Simulation summary

HSE03 gives monoclinic Zr2SeS (Pc) (remark: doubtful) a 193 nm refractive index of 2.515 and a k at 193 nm of 1.836.
r²SCAN gives CsCl-type ruthenium aluminide a 193 nm refractive index of 2.293 and a k at 193 nm of 0.858.